First-principles data

* TaCoS₄ (Pmn2₁): r2SCAN+rVV10 average atomic basin volume of cobalt from Bader analysis 9.1 Å³, average atomic basin volume of tantalum from Bader analysis 11.6 Å³, average atomic basin volume of sulfur from Bader analysis 22.4 Å³
* Pt₄Sc₃Si₄ (Immm): r²SCAN Fermi-level density of states 0.32 per eV per atom
* SnFr₂At₂Cl₂ (I4/mmm): r2SCAN+rVV10 splitting of the top two valence bands 1.13 eV
* Ca2Ni3SnGe (Pmma), 119Sn Mössbauer spectrum: r²SCAN Sn isomer shift relative to CaSnO₃ or SnO₂ 1.59 mm/s, QS(Sn) -1.64 mm/s, Vzz at the Sn nucleus 17.3 ×10²¹ V/m², quadrupole asymmetry parameter for tin 0.97
* Rb2H4TeO6 (C2/c): r2SCAN+rVV10 number of electrons in occupied 5p states per Te atom 1.3, Te 5p-band center vs. VBM (occupied states) -5.13 eV, number of electrons in occupied 2p states per O atom 5.1, O 2p-band center vs. VBM (occupied states) -2.29 eV
* Bi₆AuRh (C2/m): r2SCAN+rVV10 number of electrons in occupied 4d states per Rh atom 8.5, DOS-weighted average of E − EF over occupied Rh 4d states -2.62 eV, number of electrons in occupied 5d states per Au atom 9.6, DOS-weighted average of E − EF over occupied Au 5d states -5.23 eV, number of electrons in occupied 6s states per Bi atom 1.8, DOS-weighted average of E − EF over occupied Bi 6s states -11.09 eV
* GdCsS₂ (P6₃/mmc): r2SCAN+rVV10 net magnetization 0.0 μ_B/atom
* AlRu₂Si (P4/mmm): r²SCAN interband contribution to ε2 at 3 eV 13, interband contribution to ε2 at 5 eV 7.4
* Y₄GeSb₂As (P2/m): r2SCAN+rVV10 cell volume per atom 27 Å³/atom
* Co3TeO8 (P63mc): HSE06 calculated bandgap 1.6 eV
* InMgY₃ (Cmcm): r²SCAN number of electrons in occupied 4d states per Y atom 2.2, DOS-weighted average of E − EF over occupied Y 4d states -1.30 eV, number of electrons in occupied 5s states per In atom 1.2, DOS-weighted average of E − EF over occupied In 5s states -5.76 eV, number of electrons in occupied 5p states per In atom 2.8, DOS-weighted average of E − EF over occupied In 5p states -1.85 eV
* AuSb₂ (Pa3̄): r²SCAN interband contribution to ε2 at 3 eV 19, interband contribution to ε2 at 5 eV 5.2
* PdYBaTe₃ (Cmcm): r2SCAN+rVV10 bare Drude plasma energy 2.00 eV, lowest bare plasma energy over all polarisations 1.54 eV, lowest plasmon energy ħω_pl 13.47 eV, opaque-surface solar absorptance α_sol 70 %, T_lum (film thickness 10 nm) 62 %, hyperbolic window width 0.00 eV
* RhNiMg (Imma): r²SCAN average Bader charge of Mg 1.62 e, average Bader charge of Ni -0.41 e, average Bader charge of Rh -1.21 e
* Sn₂ThO₆ (C2/m): r²SCAN cell volume per atom 14 Å³/atom
* NH₄Zr₂P₃O₁₂ (R3c): r²SCAN in-plane (ab) hole effective mass 2.4 m_e, c-axis hole effective mass 6.3 m_e